With r²SCAN, we obtain for YMg4Ag (Pmma) a unscreened plasma energy of free electrons of 4.03 eV, a least unscreened plasma energy over polarisations of 3.38 eV, a lowest plasmon of 10.40 eV, a plasmonic quality −ε1/ε2 at 633 nm of 0.84, a sunlight absorbed by an opaque piece of 29 % and a daylight through a 10 nm film of 25 %.
Calculations on tetragonal PdCu4 (P42/m, No. 84) with r²SCAN yield a unscreened plasma energy of free electrons of 6.40 eV, a least unscreened plasma energy over polarisations of 6.14 eV, a plasmonic quality −ε1/ε2 at 633 nm of 0.79, a sunlight absorbed by an opaque piece of 28 %, a daylight through a 10 nm film of 30 % and a width of hyperbolic range of 0.00 eV.
Calculations on orthorhombic La3Pd2Au3 (Cmcm, No. 63) with r²SCAN yield a unscreened plasma energy of free electrons of 2.80 eV, a least unscreened plasma energy over polarisations of 1.96 eV, a lowest plasmon of 11.29 eV, a plasmonic quality −ε1/ε2 at 633 nm of 0.23, a sunlight absorbed by an opaque piece of 44 % and a daylight through a 10 nm film of 36 %.
Calculations on tetragonal Ba2AuAl4Ge3 (P-4m2, No. 115) with r²SCAN yield a unscreened plasma energy of free electrons of 3.41 eV, a least unscreened plasma energy over polarisations of 1.50 eV, a lowest plasmon of 12.54 eV, a sunlight absorbed by an opaque piece of 40 %, a daylight through a 10 nm film of 23 % and a width of hyperbolic range of 0.23 eV.